Relaxed structures from a DFT study of interstitial H near the interface of orthorhombic Hf0.5Zr0.5O2(100) on amorphous Al2O3

They can include metastable forms and reference structures, such as a clean host or a free molecule. Learned potentials proposed many of the starting structures, and made any amorphous part.

A periodic cell (Al54HHf25O181Zr25, net moment 1 μB), relaxed in r2SCAN:
286
Lattice="11.3069 0 0 0.0483 11.343 0 0 0 24.4208" pbc="T T T"
O 7.101 3.951 0.025
O 3.719 8.23 0.025
O 6.181 1.588 0.063
O 1.404 3.455 0.135
O 8.601 6.113 0.139
O 7.518 8.673 0.1
O 4.49 10.723 0.107
O 4.682 4.458 0.216
O 10.091 10.079 0.375
O 9.001 2.176 0.513
O 11.115 6.461 0.506
O 1.816 11.008 0.539
Zr 6.432 11.119 0.969
Zr 1.906 1.706 1.146
Zr 8.863 4.246 1.147
Zr 4.162 6.28 1.097
Zr 11.1 8.33 1.24
Hf 1.055 5.088 1.421
Hf 5.567 3.024 1.473
Hf 7.564 7.21 1.514
Hf 9.889 0.617 1.554
Hf 3.201 9.827 1.56
O 3.791 1.794 1.788
O 8.18 10.941 1.95
O 1.588 8.58 2.023
O 10.659 4.047 2.062
O 5.961 6.104 2.195
O 9.438 7.921 2.401
O 0.43 1.131 2.504
O 2.795 5.624 2.531
O 5.088 10.241 2.495
O 7.326 3.407 2.559
O 6.086 1.227 2.682
O 3.894 8.002 2.687
O 1.639 3.393 2.758
O 8.384 5.668 2.792
O 10.586 10.256 2.85
O 0.382 6.424 3.08
O 7.087 8.537 3.088
O 9.409 1.751 3.22
O 4.87 3.926 3.2
O 2.643 10.938 3.164
Zr 8.807 9.654 3.723
Zr 4.384 0.66 3.763
Zr 11.158 2.891 3.796
Zr 2.137 7.435 3.796
Zr 6.606 5.122 3.89
Hf 7.58 1.839 4.094
Hf 3.073 4.075 4.132
Hf 9.892 6.362 4.086
Hf 5.332 8.664 4.104
Hf 0.78 10.906 4.135
O 3.161 2.021 4.616
O 10.002 4.332 4.649
O 0.945 8.854 4.622
O 7.707 11.115 4.604
O 5.436 6.613 4.664
O 2.419 5.829 5.124
O 9.223 8.093 5.083
O 4.686 10.401 5.142
O 0.14 1.289 5.151
O 6.947 3.528 5.19
O 5.799 1.315 5.348
O 1.313 3.558 5.396
O 8.104 5.832 5.38
O 3.566 8.134 5.364
O 10.366 10.373 5.421
O 8.844 2.01 5.833
O 4.362 4.289 5.827
O 11.134 6.554 5.806
O 6.634 8.84 5.79
O 2.075 11.069 5.846
Zr 1.953 1.786 6.434
Zr 8.754 4.08 6.436
Zr 4.231 6.365 6.415
Zr 11.012 8.627 6.414
Zr 6.507 10.908 6.412
Hf 0.969 5.141 6.74
Hf 7.766 7.419 6.725
Hf 9.98 0.606 6.755
Hf 5.496 2.868 6.766
Hf 3.259 9.695 6.764
O 6.091 6.24 7.234
O 3.8 1.699 7.285
O 10.598 3.976 7.295
O 1.553 8.546 7.272
O 8.339 10.799 7.296
O 2.746 5.645 7.715
O 0.465 1.095 7.765
O 7.268 3.404 7.777
O 9.534 7.935 7.764
O 5.071 10.174 7.822
O 6.179 1.141 8.016
O 8.464 5.661 7.996
O 3.912 7.944 8.002
O 10.677 10.18 8.024
O 1.624 3.381 8.056
O 9.402 1.774 8.484
O 4.9 3.977 8.486
O 0.382 6.279 8.454
O 7.163 8.491 8.453
O 2.683 10.786 8.5
Zr 6.631 5.162 9.024
Zr 2.13 7.375 9.018
Zr 4.409 0.561 9.058
Zr 11.116 2.858 9.069
Zr 8.847 9.707 9.085
Hf 0.827 10.82 9.315
Hf 7.607 1.858 9.426
Hf 3.106 3.991 9.38
Hf 9.891 6.392 9.365
Hf 5.388 8.578 9.419
O 5.367 6.531 9.828
O 3.176 1.946 9.932
O 0.934 8.799 9.909
O 10.067 4.367 10
O 7.712 11.178 9.958
O 0.172 1.189 10.341
O 2.443 5.72 10.254
O 7.012 3.594 10.368
O 9.312 8.109 10.434
O 8.066 5.895 10.558
O 4.728 10.325 10.553
O 10.311 10.434 10.64
O 5.743 1.37 10.713
O 1.311 3.474 10.733
O 3.525 8.056 10.676
O 6.798 8.899 11.005
O 8.885 2.026 11.175
O 4.359 4.228 11.22
O 11.134 6.606 11.187
O 2.094 10.899 11.209
Zr 1.885 1.546 11.547
Zr 8.629 4.168 11.668
Zr 4.109 6.271 11.65
Zr 11.072 8.759 11.653
Zr 6.528 10.873 11.696
Hf 0.811 5.053 11.896
Hf 7.895 7.43 11.971
Hf 3.405 9.543 12.123
Hf 10.021 0.618 12.168
Hf 5.346 2.738 12.214
O 5.915 6.857 12.343
O 10.462 4.126 12.665
O 8.454 10.686 12.712
O 3.436 1.976 12.77
O 2.358 5.926 12.753
O 1.514 8.539 12.802
O 0.386 1.639 12.961
O 7.093 3.416 12.984
O 8.338 5.726 13.116
O 9.691 8.096 13.147
O 11.117 10.361 13.129
O 6.117 0.938 13.22
O 5.215 9.792 13.23
O 3.82 7.709 13.451
O 7.403 8.267 13.85
O 9.413 1.991 13.925
O 1.37 3.874 13.93
Al 5.636 7.83 13.892
O 2.873 10.463 13.907
Al 10.96 2.981 13.956
O 4.413 3.836 14.12
Al 2.109 7.176 14.053
Al 8.688 9.525 14.084
Al 2.905 2.915 14.185
Al 1.205 9.932 14.194
Al 7.902 2.743 14.377
O 0.318 6.38 14.48
Al 6.407 0.342 14.841
Al 7.686 5.765 14.752
O 5.939 6.107 14.796
Al 10.189 7.369 14.752
Al 4.228 9.96 15.002
Al 4.485 5.197 15.191
O 1.577 8.439 15.298
O 7.795 10.574 15.274
O 8.068 4.161 15.436
Al 0.964 4.967 15.406
O 2.764 5.836 15.38
O 10.037 9.065 15.427
O 6.976 1.832 15.516
O 5.274 8.53 15.504
O 2.395 2.113 15.566
O 10.798 3.883 15.595
O 0.782 10.992 15.644
O 8.933 6.609 15.752
O 5.077 11.33 15.816
Al 1.682 0.912 16.498
O 3.246 9.945 16.527
Al 11.028 9.977 16.598
Al 9.362 4.015 16.654
O 4.461 4.892 16.944
Al 2.217 8.649 16.945
Al 6.129 8.155 16.997
Al 8.226 10.317 16.966
Al 7.319 1.997 17.206
O 1.166 5.23 17.227
O 9.071 2.35 17.263
O 7.865 8.643 17.341
Al 2.927 5.666 17.444
O 6.655 6.467 17.431
O 9.831 10.925 17.46
Al 4.35 11.008 17.489
O 0.492 1.427 17.733
Al 8.562 6.894 17.672
O 7.316 0.304 17.776
O 3.091 7.39 17.778
O 0.732 9.184 17.825
O 2.797 0.637 17.859
Al 5.947 4.864 17.905
O 5.346 9.422 17.925
O 6.441 3.211 17.971
O 8.972 5.086 18.001
Al 10.134 1.243 18.153
O 10.335 7.155 18.261
Al 0.217 5.849 18.599
O 5.057 0.282 19.019
Al 1.65 1.105 19.163
O 3.107 5.344 19.28
Al 0.049 8.34 19.306
Al 6.892 0.096 19.484
O 1.212 6.996 19.496
Al 4.995 9.233 19.604
O 1.654 2.851 19.746
O 5.848 4.963 19.669
O 7.981 6.826 19.718
Al 3.055 7.225 19.733
O 10.164 2.081 19.756
O 10.839 4.723 19.773
O 4.988 7.492 19.875
O 3.226 9.203 19.893
Al 9.03 5.135 19.954
O 0.523 11.2 19.971
O 8.715 0.144 20.108
O 9.838 8.913 20.136
Al 3.037 3.886 20.231
O 4.43 2.836 20.304
O 8.112 3.691 20.316
Al 6.31 6.475 20.334
O 6.774 1.626 20.38
Al 0.051 3.181 20.401
Al 6.256 3.38 20.417
O 6.403 10.005 20.369
O 2.756 0.564 20.508
Al 4.443 1.083 20.454
Al 8.571 1.956 20.645
Al 2.03 10.275 20.734
Al 10.235 10.609 20.661
O 0.834 8.944 20.979
Al 8.91 7.708 21.129
O 9.316 6.001 21.561
O 3.028 7.135 21.764
O 2.504 4.293 21.933
O 4.994 0.292 21.984
O 7.747 8.717 22.032
O 0.189 2.743 22.111
O 6.436 6.255 22.073
Al 6.332 10.302 22.114
O 6.185 3.535 22.249
O 8.707 2.067 22.416
O 0.461 6.358 22.443
Al 0.266 8.121 22.414
O 2.761 10.13 22.413
O 10.313 10.577 22.414
Al 2.114 5.892 22.645
Al 3.56 8.573 22.615
O 5.295 8.885 22.57
Al 1.772 2.969 22.895
O 9.866 7.997 22.904
Al 3.644 0.143 23.141
Al 6.629 7.761 23.099
Al 7.226 2.5 23.341
Al 10.049 6.001 23.289
O 2.727 1.606 23.395
Al 10.162 2.465 23.428
Al 6.039 4.98 23.386
Al 8.854 9.591 23.41
O 7.438 10.87 23.395
O 10.031 4.224 23.768
O 0.84 8.94 23.83
Al 0.261 10.687 23.82
O 11.157 1.109 24.234
O 5.871 6.708 24.316
O 2.434 5.921 24.377
H 4.629 8.584 24.405

A periodic cell (Al54HHf25O181Zr25, charge -1), relaxed in r2SCAN:
286
Lattice="11.3069 0 0 0.0483 11.343 0 0 0 24.4208" pbc="T T T"
O 7.043 4.013 0.004
O 2.387 5.835 0.015
O 6.196 1.607 0.078
O 3.605 8.191 0.093
O 7.572 8.697 0.113
O 4.491 10.782 0.084
O 1.367 3.397 0.167
O 8.661 6.136 0.158
O 4.641 4.438 0.426
O 10.091 10.081 0.376
O 8.997 2.185 0.515
O 11.137 6.452 0.522
O 1.813 10.987 0.528
Zr 6.433 11.106 0.923
Zr 4.147 6.369 1.03
Zr 1.919 1.65 1.136
Zr 8.84 4.262 1.099
Zr 11.105 8.318 1.208
Hf 1.079 5.065 1.431
Hf 3.253 9.726 1.448
Hf 9.88 0.618 1.543
Hf 5.562 3.028 1.486
Hf 7.544 7.199 1.486
O 3.791 1.784 1.828
O 8.176 10.942 1.96
O 10.627 4.043 2.073
O 1.547 8.586 2.062
O 5.923 6.172 2.254
O 9.462 7.92 2.426
O 0.42 1.137 2.493
O 5.092 10.207 2.459
O 7.331 3.408 2.568
O 2.809 5.637 2.562
O 6.086 1.195 2.714
O 3.867 8 2.727
O 1.635 3.391 2.784
O 8.369 5.674 2.788
O 10.581 10.276 2.859
O 0.384 6.385 3.117
O 7.102 8.536 3.103
O 2.647 10.918 3.133
O 9.399 1.74 3.232
O 4.901 3.899 3.281
Zr 4.351 0.637 3.714
Zr 8.808 9.656 3.694
Zr 11.139 2.897 3.768
Zr 2.124 7.423 3.782
Zr 6.595 5.13 3.863
Hf 7.563 1.844 4.079
Hf 3.078 4.087 4.116
Hf 9.88 6.371 4.06
Hf 5.331 8.65 4.074
Hf 0.808 10.896 4.096
O 3.167 2.01 4.631
O 0.942 8.855 4.647
O 7.721 11.112 4.631
O 9.995 4.334 4.667
O 5.441 6.614 4.712
O 0.151 1.279 5.136
O 9.218 8.096 5.093
O 4.694 10.385 5.123
O 6.946 3.532 5.208
O 2.414 5.826 5.151
O 5.803 1.304 5.377
O 1.308 3.555 5.41
O 8.095 5.837 5.384
O 3.555 8.128 5.382
O 10.368 10.371 5.437
O 8.843 2.018 5.845
O 11.121 6.559 5.822
O 6.625 8.847 5.809
O 2.086 11.076 5.847
O 4.334 4.285 5.87
Zr 1.954 1.79 6.403
Zr 8.752 4.088 6.417
Zr 4.23 6.366 6.414
Zr 11.013 8.627 6.397
Zr 6.514 10.901 6.385
Hf 9.989 0.613 6.724
Hf 5.503 2.874 6.75
Hf 0.971 5.146 6.726
Hf 7.771 7.423 6.71
Hf 3.267 9.695 6.739
O 3.792 1.705 7.303
O 10.59 3.977 7.31
O 6.089 6.25 7.261
O 1.546 8.571 7.296
O 8.324 10.814 7.314
O 2.738 5.655 7.734
O 0.461 1.107 7.751
O 7.271 3.408 7.789
O 9.527 7.95 7.771
O 5.056 10.198 7.807
O 6.157 1.151 8.044
O 8.461 5.67 7.998
O 3.911 7.953 8.008
O 10.66 10.198 8.037
O 1.62 3.385 8.061
O 9.407 1.758 8.5
O 4.905 3.971 8.507
O 0.381 6.287 8.464
O 7.169 8.506 8.463
O 2.692 10.798 8.51
Zr 4.394 0.583 9.05
Zr 6.629 5.163 9.024
Zr 2.129 7.387 9.017
Zr 11.113 2.865 9.06
Zr 8.85 9.716 9.084
Hf 0.829 10.825 9.302
Hf 7.609 1.862 9.425
Hf 3.1 4.014 9.369
Hf 9.889 6.397 9.356
Hf 5.391 8.584 9.408
O 5.37 6.54 9.835
O 3.194 1.97 9.943
O 0.935 8.813 9.92
O 10.064 4.368 10.004
O 7.716 11.18 9.975
O 0.192 1.19 10.329
O 2.441 5.732 10.26
O 7.003 3.588 10.385
O 9.308 8.117 10.426
O 4.747 10.333 10.521
O 8.063 5.895 10.558
O 10.306 10.442 10.637
O 5.738 1.352 10.723
O 1.309 3.481 10.734
O 3.525 8.068 10.673
O 6.794 8.9 11.014
O 8.889 2.027 11.18
O 4.359 4.239 11.235
O 11.123 6.611 11.194
O 2.114 10.918 11.201
Zr 1.889 1.558 11.547
Zr 8.63 4.176 11.672
Zr 4.108 6.282 11.65
Zr 11.069 8.764 11.656
Zr 6.526 10.872 11.712
Hf 0.809 5.06 11.902
Hf 7.891 7.432 11.972
Hf 3.4 9.549 12.12
Hf 10.021 0.625 12.175
Hf 5.352 2.752 12.213
O 5.916 6.849 12.348
O 10.458 4.127 12.672
O 2.354 5.943 12.745
O 8.454 10.693 12.71
O 3.438 1.985 12.771
O 1.514 8.547 12.798
O 0.395 1.647 12.953
O 7.102 3.409 12.992
O 8.328 5.728 13.118
O 9.684 8.099 13.141
O 11.125 10.37 13.118
O 6.124 0.935 13.223
O 5.209 9.812 13.194
O 3.824 7.721 13.444
O 7.391 8.283 13.835
O 9.428 1.981 13.926
O 1.374 3.888 13.915
Al 5.636 7.815 13.898
O 2.873 10.465 13.902
Al 10.972 2.986 13.965
O 4.42 3.828 14.139
Al 2.114 7.178 14.061
Al 8.681 9.528 14.089
Al 2.904 2.922 14.19
Al 1.205 9.933 14.2
Al 7.921 2.743 14.384
O 0.315 6.385 14.477
Al 7.691 5.758 14.767
O 5.938 6.101 14.8
Al 10.187 7.375 14.756
Al 6.403 0.357 14.856
Al 4.219 9.969 15.01
Al 4.478 5.197 15.209
O 1.585 8.445 15.297
O 7.785 10.578 15.268
O 8.105 4.158 15.434
Al 0.977 4.978 15.412
O 2.764 5.842 15.353
O 10.041 9.078 15.405
O 6.982 1.844 15.517
O 5.276 8.545 15.493
O 2.35 2.124 15.556
O 10.816 3.879 15.603
O 0.774 11.002 15.631
O 8.922 6.629 15.743
O 5.014 0.001 15.81
Al 1.65 0.927 16.509
O 3.239 9.953 16.524
Al 11.016 9.995 16.591
Al 9.381 3.998 16.678
O 4.445 4.909 16.962
Al 6.121 8.167 17.001
Al 2.213 8.66 16.961
Al 8.208 10.325 16.967
Al 7.317 2.014 17.214
O 1.177 5.251 17.227
O 9.07 2.339 17.29
O 7.856 8.651 17.329
O 6.648 6.481 17.424
O 9.809 10.922 17.445
Al 2.928 5.683 17.504
Al 4.333 11.016 17.498
O 0.454 1.404 17.742
Al 8.556 6.907 17.697
O 7.289 0.314 17.754
O 3.101 7.405 17.775
O 0.721 9.207 17.811
O 2.783 0.655 17.851
O 6.439 3.249 17.939
Al 5.936 4.894 17.925
O 5.345 9.436 17.922
O 8.98 5.096 17.993
Al 10.101 1.212 18.23
O 10.337 7.177 18.232
Al 0.219 5.879 18.594
O 5.052 0.296 19.012
Al 1.634 1.111 19.168
O 3.096 5.374 19.318
Al 11.338 8.371 19.298
Al 6.895 0.118 19.471
O 1.205 7.039 19.477
Al 4.994 9.254 19.61
O 1.651 2.859 19.712
O 5.85 4.997 19.684
O 8.002 6.838 19.706
O 10.168 2.141 19.775
O 10.854 4.742 19.75
Al 3.04 7.287 19.787
O 3.21 9.255 19.802
O 4.988 7.518 19.898
O 8.762 0.193 20.022
Al 9.045 5.155 19.957
O 0.514 11.224 19.968
O 9.813 8.934 20.107
Al 3.025 3.89 20.239
O 6.792 1.654 20.342
O 4.429 2.85 20.262
O 8.102 3.729 20.32
Al 4.435 1.101 20.441
Al 0.073 3.216 20.414
Al 6.246 3.406 20.426
Al 6.326 6.508 20.368
O 6.425 10.024 20.353
O 2.75 0.579 20.51
Al 8.576 2.001 20.645
Al 2.05 10.27 20.743
Al 10.244 10.606 20.665
O 0.797 8.987 20.964
Al 8.94 7.716 21.159
O 9.396 6.008 21.535
O 2.925 7.311 21.75
O 2.423 4.246 21.898
O 5.014 0.316 21.957
O 7.791 8.769 22.048
O 0.165 2.717 22.112
O 6.602 6.319 22.077
Al 6.347 10.302 22.108
O 6.132 3.534 22.235
O 8.67 2.089 22.418
Al 0.379 8.052 22.398
O 2.799 10.129 22.405
O 10.275 10.612 22.415
O 0.576 6.303 22.481
O 5.327 8.897 22.564
Al 2.316 5.879 22.666
H 4.299 5.596 22.763
Al 3.612 8.585 22.794
Al 1.733 2.966 22.914
O 9.937 7.986 22.861
Al 3.654 0.164 23.104
Al 6.644 7.79 23.127
Al 7.186 2.567 23.337
Al 5.816 5.036 23.307
Al 10.123 5.996 23.272
O 2.72 1.61 23.39
Al 10.143 2.454 23.423
Al 8.877 9.603 23.398
O 7.434 10.887 23.401
O 10.031 4.22 23.754
O 0.835 8.948 23.816
Al 0.254 10.68 23.81
O 11.141 1.095 24.23
O 5.95 6.716 24.367

A periodic cell (Al54HHf25O181Zr25, net moment 1 μB), relaxed in r2SCAN:
286
Lattice="11.3069 0 0 0.0483 11.343 0 0 0 24.4208" pbc="T T T"
O 6.147 1.592 0.025
O 7.119 3.946 -0.002
O 3.616 8.221 0.11
O 7.615 8.681 0.096
O 1.381 3.432 0.15
O 4.707 4.497 0.228
O 8.617 6.112 0.157
O 10.09 10.098 0.371
O 9.029 2.17 0.537
O 11.121 6.475 0.516
O 1.798 10.983 0.545
Zr 6.553 11.06 0.968
Zr 1.898 1.671 1.13
Zr 8.858 4.24 1.146
Zr 4.144 6.397 1.062
Zr 11.082 8.348 1.239
Hf 5.552 2.997 1.426
Hf 1.067 5.087 1.419
Hf 7.559 7.221 1.515
Hf 3.179 9.72 1.521
Hf 9.908 0.625 1.572
O 3.784 1.776 1.769
O 10.652 4.053 2.076
O 1.544 8.56 2.071
O 8.267 10.917 2.058
O 5.927 6.186 2.234
O 9.447 7.908 2.434
O 0.429 1.141 2.51
O 7.309 3.406 2.537
O 2.796 5.636 2.523
O 5.029 10.221 2.467
O 6.082 1.223 2.717
O 3.851 7.988 2.744
O 1.642 3.39 2.763
O 8.362 5.668 2.794
O 10.639 10.226 2.85
O 0.377 6.382 3.117
O 7.089 8.57 3.094
O 9.411 1.768 3.241
O 4.873 3.924 3.196
O 2.623 10.916 3.152
Zr 4.372 0.622 3.708
Zr 8.833 9.67 3.718
Zr 11.158 2.899 3.787
Zr 2.11 7.406 3.816
Zr 6.578 5.115 3.856
Hf 7.563 1.833 4.077
Hf 3.083 4.066 4.106
Hf 9.877 6.36 4.081
Hf 5.327 8.654 4.085
Hf 0.805 10.896 4.126
O 3.163 2.002 4.615
O 10.001 4.332 4.668
O 5.44 6.609 4.696
O 0.949 8.85 4.661
O 7.717 11.114 4.651
O 0.144 1.28 5.149
O 2.423 5.805 5.136
O 9.22 8.079 5.107
O 4.69 10.383 5.135
O 6.943 3.52 5.184
O 5.8 1.296 5.377
O 1.311 3.547 5.404
O 8.088 5.823 5.383
O 3.555 8.117 5.392
O 10.358 10.366 5.431
O 4.356 4.276 5.835
O 11.138 6.555 5.819
O 6.622 8.838 5.809
O 8.838 2.014 5.85
O 2.082 11.07 5.862
Zr 1.957 1.781 6.41
Zr 8.749 4.078 6.42
Zr 4.235 6.356 6.413
Zr 11.01 8.621 6.41
Zr 6.513 10.896 6.396
Hf 9.982 0.611 6.735
Hf 5.503 2.864 6.747
Hf 0.97 5.134 6.732
Hf 7.771 7.415 6.712
Hf 3.268 9.687 6.751
O 3.793 1.702 7.301
O 10.589 3.972 7.306
O 6.088 6.243 7.254
O 1.544 8.566 7.301
O 8.324 10.808 7.322
O 2.74 5.647 7.725
O 0.461 1.102 7.755
O 7.266 3.402 7.779
O 9.53 7.94 7.776
O 5.056 10.188 7.817
O 6.156 1.143 8.042
O 8.46 5.662 7.997
O 3.91 7.945 8.01
O 10.659 10.192 8.036
O 1.62 3.379 8.058
O 9.406 1.756 8.499
O 4.901 3.969 8.494
O 0.382 6.277 8.462
O 7.17 8.496 8.462
O 2.693 10.793 8.514
Zr 6.628 5.157 9.023
Zr 2.127 7.38 9.018
Zr 4.394 0.576 9.054
Zr 11.115 2.858 9.063
Zr 8.848 9.708 9.089
Hf 0.829 10.82 9.304
Hf 7.608 1.855 9.425
Hf 3.102 4.005 9.369
Hf 9.889 6.389 9.357
Hf 5.391 8.577 9.409
O 5.369 6.532 9.832
O 3.192 1.963 9.941
O 0.936 8.807 9.921
O 10.064 4.362 10.001
O 7.718 11.176 9.977
O 0.188 1.185 10.331
O 2.44 5.724 10.259
O 7.004 3.583 10.377
O 9.31 8.109 10.43
O 4.745 10.327 10.525
O 8.062 5.89 10.556
O 10.306 10.435 10.638
O 5.738 1.346 10.718
O 1.308 3.474 10.732
O 3.525 8.06 10.674
O 6.798 8.898 11.011
O 8.887 2.022 11.178
O 4.36 4.233 11.224
O 11.128 6.607 11.191
O 2.108 10.912 11.201
Zr 1.886 1.553 11.549
Zr 4.109 6.274 11.649
Zr 8.631 4.169 11.668
Zr 11.07 8.759 11.656
Zr 6.527 10.868 11.709
Hf 0.812 5.057 11.896
Hf 7.894 7.427 11.969
Hf 3.398 9.544 12.114
Hf 10.017 0.619 12.173
Hf 5.35 2.748 12.207
O 5.917 6.85 12.342
O 10.463 4.124 12.665
O 8.453 10.685 12.709
O 3.439 1.977 12.767
O 2.358 5.929 12.752
O 1.514 8.541 12.798
O 0.391 1.639 12.956
O 7.097 3.411 12.983
O 8.336 5.725 13.114
O 9.689 8.096 13.147
O 11.119 10.364 13.126
O 6.13 0.932 13.219
O 5.21 9.802 13.196
O 3.821 7.715 13.445
O 7.397 8.271 13.842
O 9.419 1.986 13.924
O 1.377 3.869 13.929
Al 5.635 7.818 13.889
O 2.872 10.463 13.896
Al 10.966 2.982 13.957
O 4.422 3.828 14.121
Al 2.112 7.175 14.056
Al 8.688 9.522 14.085
Al 2.912 2.911 14.189
Al 1.206 9.933 14.198
Al 7.91 2.745 14.377
O 0.32 6.38 14.476
Al 6.413 0.351 14.848
Al 7.688 5.767 14.753
O 5.937 6.106 14.793
Al 10.193 7.371 14.755
Al 4.224 9.965 14.993
Al 4.485 5.192 15.194
O 1.579 8.441 15.296
O 7.799 10.578 15.269
O 8.077 4.165 15.429
Al 0.971 4.968 15.405
O 2.766 5.833 15.368
O 10.04 9.07 15.422
O 6.978 1.842 15.516
O 5.278 8.543 15.487
O 2.403 2.102 15.566
O 10.802 3.887 15.592
O 0.782 10.997 15.642
O 8.932 6.615 15.747
O 5.073 11.335 15.801
Al 1.683 0.911 16.508
O 3.239 9.952 16.512
Al 11.031 9.979 16.597
Al 9.365 4.026 16.652
O 4.46 4.894 16.945
Al 6.132 8.165 16.984
Al 2.22 8.652 16.951
Al 8.235 10.323 16.962
Al 7.324 2.011 17.207
O 1.17 5.228 17.224
O 9.077 2.359 17.253
O 7.867 8.652 17.333
O 6.653 6.48 17.417
Al 2.929 5.666 17.459
O 9.837 10.932 17.457
Al 4.346 11.009 17.476
O 0.497 1.432 17.738
Al 8.558 6.901 17.681
O 7.331 0.315 17.763
O 3.096 7.388 17.767
O 0.728 9.182 17.821
O 2.793 0.629 17.872
Al 5.949 4.881 17.905
O 5.341 9.427 17.906
O 6.445 3.23 17.961
O 8.964 5.092 17.997
Al 10.137 1.253 18.146
O 10.335 7.154 18.252
Al 0.216 5.849 18.595
O 5.073 0.306 18.973
Al 1.654 1.101 19.181
O 3.106 5.351 19.287
Al 0.041 8.337 19.303
Al 6.898 0.1 19.466
O 1.211 6.995 19.488
Al 4.975 9.233 19.582
O 5.856 4.986 19.666
O 7.977 6.832 19.715
Al 3.049 7.24 19.746
O 10.158 2.075 19.753
O 1.651 2.846 19.755
O 10.832 4.722 19.762
O 3.2 9.214 19.806
O 4.976 7.505 19.885
Al 9.024 5.14 19.957
O 0.539 11.201 19.974
O 8.705 0.142 20.116
O 9.826 8.919 20.121
Al 3.028 3.893 20.237
O 4.43 2.854 20.275
O 8.112 3.692 20.307
O 6.391 10.002 20.329
Al 4.474 1.104 20.405
O 6.766 1.636 20.358
Al 0.041 3.182 20.397
Al 6.257 3.401 20.409
Al 6.304 6.496 20.351
O 2.784 0.558 20.533
Al 8.565 1.957 20.65
Al 2.037 10.242 20.718
Al 10.239 10.609 20.655
O 0.82 8.936 20.96
Al 8.905 7.713 21.138
O 9.304 5.997 21.563
O 3.033 7.167 21.793
O 5.021 0.302 21.929
O 2.485 4.302 21.927
O 7.719 8.728 22.013
O 0.162 2.754 22.106
O 6.408 6.3 22.089
Al 6.385 10.3 22.07
O 6.166 3.567 22.229
O 8.686 2.077 22.421
O 0.455 6.357 22.44
Al 0.269 8.118 22.406
O 2.768 10.09 22.384
O 10.323 10.584 22.404
Al 2.115 5.904 22.646
O 5.291 8.966 22.657
Al 3.558 8.538 22.79
Al 1.734 2.998 22.899
O 9.858 8.008 22.865
Al 3.579 0.203 22.951
Al 6.615 7.807 23.141
Al 7.176 2.5 23.312
Al 10.047 5.997 23.296
O 7.48 10.885 23.346
O 2.686 1.62 23.355
Al 10.146 2.462 23.436
Al 6.044 5.003 23.401
Al 8.876 9.603 23.394
O 10.036 4.224 23.774
O 0.819 8.941 23.826
Al 0.261 10.691 23.819
H 4.86 9.996 24.035
O 11.168 1.111 24.224
O 5.924 6.715 24.348
O 2.42 5.863 24.371
O 4.406 10.791 24.409
